Calculated properties

According to transition-state theory on rev-vdW-DF2//r2SCAN+rVV10, the reaction HfCp(NMe2)3 → Hf(C5H5)(NMe2)2* + NMe2* (HfCp(NMe2)3 = (cyclopentadienyl)tris(dimethylamido)hafnium) at a full inhibitor layer of ethanethiol (bound by EtSH → C2H5S* + ½ H2; 6.1 per nm²) on clean W(110) (surface cell area 1.48 nm², p = 10 Pa) (remark: not checked against measurements; from a constrained structure, not a true saddle; with estimated vibrations) has a log10 k_fwd (k_fwd in s⁻¹, adsorbed reactant) at 250 °C of -47.0.

According to transition-state theory on rev-vdW-DF2//r2SCAN+rVV10, the reaction ZnEt2 → ZnEt* + Et* (ZnEt2 = diethylzinc) at a full inhibitor layer of butanethiol (bound by BuSH → C4H9S* + ½ H2; 5.9 per nm²), less one molecule per cell, on clean Mo(110) (surface cell area 1.54 nm², p = 10 Pa) (remark: not checked against measurements; from a constrained structure, not a true saddle; the top may be a constrained point on the way into the layer; with estimated vibrations) has a log10 k_fwd (k_fwd in s⁻¹, adsorbed reactant) at 250 °C of 8.4.

According to transition-state theory on HSE06-D3(BJ)//r2SCAN+rVV10, the reaction O-H* + Ir(MeCp)(chd) → O-Ir(MeCp)(chd·H)* (Ir(MeCp)(chd) = (1,3-cyclohexadiene)(methylcyclopentadienyl)iridium) at a full inhibitor layer of (dimethylamino)trimethylsilane (bound by SiMe3(NMe2) + H* → SiC3H9* + C2H7N; 2.8 per nm²) on a-SiO2 with an OH site density of 4.1 sites/nm² (surface cell area 1.45 nm², p = 10 Pa) (remark: not checked against measurements; from a constrained structure, not a true saddle; one patch of a glass that a learned potential made; the slab has a lower form; with estimated vibrations) has a log10 k_fwd (k_fwd in s⁻¹, adsorbed reactant) at 250 °C of -41.7.

At the transition-state theory on HSE06-D3(BJ)//r2SCAN+rVV10 level, the reaction [C4H9S]* + HfCpCl3 → Cl* + [C4H9S]Hf(C5H5)Cl2 (HfCpCl3 = trichloro(cyclopentadienyl)hafnium) at a full inhibitor layer of butanethiol (bound by BuSH + OH* → C4H9S* + H2O; 3.3 per nm²), less one molecule per cell, on a-HfO2 with an OH site density of 6.7 sites/nm² (surface cell area 1.19 nm², p = 10 Pa) (remark: not checked against measurements; an unconfirmed saddle; one patch of a glass that a learned potential made; with estimated vibrations) shows a log10 k_fwd (k_fwd in s⁻¹, adsorbed reactant) at 250 °C of -0.5.